H-saturated Si(100)-2×1 (two H per dimer, one on each Si), band of the skeletal bend at N bonded to two C and Hf (mixed with the skeletal bend at Hf bonded to five C, two N and Si; motion of the slab's own bonds; 2 modes per cell) at the reacting site after the step Si-H* + HfCp(NMe2)3 → Si-Hf(C5H5)(NMe2)2* + HNMe2, supercell cross-section 1.2 nm²; PBEsol (remark: not checked against measurements; the product may have lower forms; less sure, as it couples to atoms that were held; rough, from few k-points); infrared intensity (per cell, summed over both in-plane directions) 14 km/mol
a-SiO2 with 4.1 surface OH sites per nm², band of the C-C stretch of CH3 bonded to C (mixed with the N-C stretch of CH3 bonded to N; one mode per cell) at the reacting site before the step O-H* + O-Hf(NEtMe)3* → (O)2Hf(NEtMe)2* + HNEtMe (earlier: Hf(NEtMe)4 binds at O-H and loses NEtMe as HNEtMe), supercell cross-section 1.5 nm²; PBEsol (remark: not checked against measurements; one small patch, and a learned potential made the glass; rough, from few k-points); infrared intensity (per cell, summed over both in-plane directions) 12 km/mol